Calculated properties

compound & system & functional & remark & mean optical dielectric constant \\
\hline
P42/nmc tetragonal HfO$_2$, Mg on 9.38% of cation sites, compensating O vacancies on 4.69% of O sites & stress-free, one quasi-random Hf29Mg3O61 cell & PBEsol & not checked against measurements; the tetragonal cell is distorted, and is tetragonal only on average; nearer to cubic than to tetragonal & 4.95 \\
Gd,Si-codoped polar orthorhombic (Pca2_1) ZrO$_2$ with Gd on 12.5% and Si on 6.25% of the cation sites and compensating vacancies on 3.12% of the O sites & stress-free, one quasi-random Zr26Gd4Si2O62 cell & LDA & not checked against measurements; the polar phase is strongly distorted & 5.21 \\
tetragonal ZrO$_2$ (P42/nmc) whose cation sites are 3.12% La and 3.12% Ga and whose O sites are 1.56% vacant for charge compensation & stress-free, one quasi-random Zr30LaGaO63 cell & r2SCAN+rVV10 & not checked against measurements & 5.04 \\
tetragonal (P42/nmc) HfO2 with Ca on 3.12% of the cation sites and compensating vacancies on 1.56% of the O sites & clamped to the polar phase's (111) plane at -1% biaxial strain, in its own lowest orientation, one quasi-random Hf31CaO63 cell & PBEsol & not checked against measurements; the tetragonal cell is distorted, and is tetragonal only on average & 5.09 \\
tetragonal (P42/nmc) ZrO2 with Y on 12.5% of the cation sites and compensating vacancies on 3.12% of the O sites & clamped to the polar phase's (001) plane at +2% biaxial strain, in its own lowest orientation, one quasi-random Zr28Y4O62 cell & LDA & not checked against measurements; the tetragonal cell is distorted, and is tetragonal only on average & 5.25 \\
tetragonal HfO$_2$ (P42/nmc) whose cation sites are 6.25% Y and 6.25% Sc and whose O sites are 3.12% vacant for charge compensation & stress-free, one quasi-random Hf28Y2Sc2O62 cell & r2SCAN & not checked against measurements; the tetragonal cell is distorted, and is tetragonal only on average & 4.63 \\
P42/nmc tetragonal ZrO$_2$, Ga on 6.25% of cation sites, compensating O vacancies on 1.56% of O sites & clamped to the polar phase's (001) plane at -3% biaxial strain, in its own lowest orientation, one quasi-random Zr30Ga2O63 cell & r2SCAN+rVV10 & not checked against measurements & 5.01 \\
(Sc, Ta)-codoped t-ZrO$_2$ (P42/nmc) with dopants on 6.25% and 6.25% of cation sites, respectively & stress-free, one quasi-random Zr28Sc2Ta2O64 cell & PBEsol & not checked against measurements & 5.58 \\
La,Ge-codoped polar orthorhombic (Pca2_1) Hf$_{0.5}$Zr$_{0.5}$O$_2$ with La on 12.5% and Ge on 6.25% of the cation sites and compensating vacancies on 3.12% of the O sites & stress-free, one quasi-random Hf13Zr13La4Ge2O62 cell & r2SCAN & not checked against measurements & 4.71 \\
tetragonal (P42/nmc) ZrO2 & clamped to the polar phase's (111) plane at -2% biaxial strain, in its own lowest orientation & PBEsol & not checked against measurements & 5.57 \\
Ca-substituted m-phase HfO$_2$ (P21/c) with a Ca cation fraction of 3.12% and a compensating O-vacancy fraction of 1.56% & stress-free, one quasi-random Hf31CaO63 cell & r2SCAN+rVV10 & not checked against measurements & 4.52 \\
P42/nmc tetragonal HfO$_2$, In on 6.25% of cation sites, compensating O vacancies on 1.56% of O sites & clamped to the polar phase's (001) plane at 0% biaxial strain, in its own lowest orientation, one quasi-random Hf30In2O63 cell & LDA & not checked against measurements; the tetragonal cell is distorted, and is tetragonal only on average & 5.12 \\
(In, Ta)-codoped t-ZrO$_2$ (P42/nmc) with dopants on 6.25% and 6.25% of cation sites, respectively & stress-free, one quasi-random Zr28In2Ta2O64 cell & PBEsol & not checked against measurements & 5.57 \\
noncentrosymmetric orthorhombic Pca2₁ polymorph of Hf$_{0.25}$Zr$_{0.75}$O$_2$ & stress-free, one quasi-random Zr24Hf8O64 cell & PBEsol & not checked against measurements & 5.43 \\
P42/nmc tetragonal ZrO$_2$, Be on 3.12% of cation sites, compensating O vacancies on 1.56% of O sites & clamped to the polar phase's (111) plane at 0% biaxial strain, in its own lowest orientation, one quasi-random Zr31BeO63 cell & LDA & not checked against measurements & 5.47 \\
monoclinic (P21/c) ZrO2 with Sc on 3.12% of the cation sites and V on 3.12% of the cation sites & stress-free, one quasi-random Zr30ScVO64 cell & r2SCAN & not checked against measurements & 4.93 \\